r2SCAN run on CsRbPtCl6 (F-43m) (remark: doubtful: it includes the strain energy of another functional's geometry) finished: mixing enthalpy with respect to Fm-3m Rb2PtCl6 and Fm-3m Cs2PtCl6 = 3.260 meV atom⁻¹